Simulation summary

α-NbO<sub>2</sub> in I4<sub>1</sub>/a, no. 88, neutral interstitial H atom (H<sub>i</sub>), 48-atom supercell, O-rich conditions; BLYP (remark: doubtful: it includes the strain energy of another functional's geometry); defect formation enthalpy ΔH<sub>f</sub> 1.19 eV
NbV5 in P-3m1, (10-10) surface, 14.8 Å film; r²SCAN; mean nearest-neighbour (NN) spacing 2.484 angstrom; film thickness (nucleus to nucleus) 13.37 angstrom; shortest nearest-neighbor distance 2.223 angstrom
Ba<sub>2</sub>CuO<sub>6</sub>U in I4/m, no. 87, F dopant on an O site (F<sub>O</sub>) (4-fold site), substituted fraction x = 1/18; r²SCAN; total spin magnetic moment of the cell 2 Bohr magnetons; largest single-site spin moment (m<sub>max</sub>) 0.557 Bohr magnetons
CaInB2O6 in R-3, C substituting for B, 1 in 8; GGA-PBEsol; substitutional energy 0.52 eV
PdPt<sub>2</sub>Zn<sub>4</sub> in I4/mmm, no. 139; r²SCAN; average DOS within approximately ±0.4 eV of the Fermi level 0.265 states/eV per atom
Ga<sub>2</sub>MoTi<sub>2</sub> in P4/mbm, no. 127, (100) slab, film 13.5 angstroms in thickness; r²SCAN; mean nearest-neighbour (NN) spacing 2.565 angstrom; film thickness (nucleus to nucleus) 12.58 angstrom; shortest nearest-neighbor distance 2.459 angstrom
BaO<sub>6</sub>Ta<sub>2</sub> in C2/m, no. 12, Nb dopant on a Ta site (Nb<sub>Ta</sub>), substituted fraction x = 1/12; r²SCAN (remark: doubtful: the cell isn't fully relaxed); substitutional energy 0.59 eV
Rh<sub>2</sub>Sn<sub>2</sub>Sr in Cmme, no. 67, Bi dopant on a Sn site (Bi<sub>Sn</sub>) (5-fold site), substituted fraction x = 1/12; GGA-PBEsol; average DOS within approximately ±0.4 eV of the Fermi level 0.597 states/eV per atom
CoGaHfRh in F-43m, no. 216; GGA-PBEsol; average DOS within approximately ±0.2 eV of the Fermi level 0.534 states/eV per atom; avg. Fermi velocity v<sub>F</sub> 3.558 10⁵ m/s; spin polarization around the Fermi energy 26.09 %; arithmetic mean of the Voigt and Reuss shear moduli 58.49 GPa; Young's modulus E in the Hill approximation 159.5 GPa; elastic stiffness coefficient c<sub>11</sub> 236.7 GPa
Cl<sub>2</sub>N<sub>3</sub>S<sub>2</sub>V in P-1, no. 2, P dopant on a N site (P<sub>N</sub>) (next to 1 S and 1 V), 8.33% P doping; r2SCAN+D3(BJ)-ATM; calculated largest eigenvalue gap in the neighborhood of the Fermi level 0.418 eV; calculated energy gap between occupied and unoccupied states 0.418 eV
MoRu3Si2 in P4/mmm; MS1; average DOS within approximately ±0.2 eV of the Fermi level 0.363 states/eV per atom
C<sub>8</sub>NbTi<sub>4</sub>VW<sub>2</sub> in C2/m, no. 12; SOGGA; average DOS within approximately ±0.4 eV of the Fermi level 0.370 states/eV per atom